TiSi₂O₆ in C222, No. 21, substitutional niobium impurity at the titanium site (Nb_Ti), 1 out of 4 by PBEsol → net spin moment of the cell 1 μB
SnSi3C4 in P-43m, neutral Sn interstitial, 32-atom cell by SCAN (remark: doubtful: the moment doesn't fit the electron count, so bands are partly filled on this k-mesh) → net spin moment of the cell 0.505 μB, largest spin moment on one atom 0.039 μB
ordered Mg₀.₂₅Zn₀.₇₅F₂ in Immm, No. 71, neutral vacant zinc site (Va_Zn) (site 1 of 2), supercell of 36 atoms by r²SCAN → net spin moment of the cell 2 μB, largest spin moment on one atom 0.229 μB
BeZnO₂ in I-42d, No. 122, neutral vacant zinc site (Va_Zn), supercell of 32 atoms by r²SCAN → net spin moment of the cell 2 μB, largest spin moment on one atom 0.411 μB
LiNbO2 in P63/mmc, Ti substituting for Nb, 25% Ti by PBEsol (remark: doubtful: the moment doesn't fit the electron count, so bands are partly filled on this k-mesh) → net spin moment of the cell 0.839 μB, largest spin moment on one atom 0.482 μB
ordered W₀.₅Mo₀.₅O₃ in P4mm, No. 99, neutral vacant oxygen site (Va_O) (next to 1 Mo), supercell of 32 atoms by r²SCAN (remark: doubtful) → net spin moment of the cell 0.443 μB, largest spin moment on one atom 0.182 μB
InGa₂N₃ in I-4m2, No. 119, substitutional carbon impurity at the nitrogen site (C_N) (next to 4 Ga), ε_biaxial = +2%, strain plane (001) in the ordered-cell basis, C doping level 6.67% by LDA (remark: doubtful: the moment doesn't fit the electron count, so bands are partly filled on this k-mesh) → net spin moment of the cell 0.704 μB, largest spin moment on one atom 0.214 μB
In₃P₂Sb in P3m1, No. 156, substitutional silicon impurity at the antimony site (Si_Sb), 1 out of 4 by WC (remark: doubtful) → net spin moment of the cell 0.042 μB, largest spin moment on one atom 0.004 μB
ZnO (zinc monoxide) in I4/mmm, No. 139, substitutional iron impurity at the zinc site (Fe_Zn), 25% Fe-doped, under -0.8% (001) epitaxial strain by r²SCAN → net spin moment of the cell 4.029 μB, largest spin moment on one atom 3.573 μB
CrBO₃ (chromium orthoborate) in R-3c, No. 167, substitutional nitrogen impurity at the oxygen site (N_O), 1 out of 24 by r²SCAN → net spin moment of the cell 23 μB, largest spin moment on one atom 2.900 μB
ZnSiO₃ (zinc metasilicate) in C2/m, No. 12, neutral vacant zinc site (Va_Zn), supercell of 30 atoms by PBEsol+D3 (remark: doubtful: the moment doesn't fit the electron count, so bands are partly filled on this k-mesh) → net spin moment of the cell 1.849 μB, largest spin moment on one atom 0.347 μB
ordered Hf₀.₇₅Zr₀.₂₅O₂ in P1, No. 1, substitutional phosphorus impurity at the oxygen site (P_O) (site 8 of 8), 1 out of 16 by PBE → net spin moment of the cell 1 μB, largest spin moment on one atom 0.357 μB
Ca2AsCl in P3m1, neutral Ca vacancy (4-fold site), under +1.5% of biaxial strain in the (0001) plane (on the ordered crystal's own axes), 36-atom cell by PBEsol (remark: doubtful) → net spin moment of the cell 2 μB
PbZnO₂ in P4/nmm, No. 129, neutral vacant zinc site (Va_Zn), supercell of 32 atoms by vdW-DF-cx (remark: doubtful: the moment doesn't fit the electron count, so bands are partly filled on this k-mesh) → net spin moment of the cell 0.800 μB, largest spin moment on one atom 0.084 μB
ScVSi₂S₂ in P4mm, No. 99, substitutional indium impurity at the silicon site (In_Si), 1 out of 8 by r²SCAN (remark: doubtful) → net spin moment of the cell 5.523 μB
ordered Hf₀.₂₅Zr₀.₅Ti₀.₂₅O₂ in I-4, No. 82, neutral vacant zirconium site (Va_Zr) (4-fold site), supercell of 24 atoms by BLYP → net spin moment of the cell 4 μB, largest spin moment on one atom 0.579 μB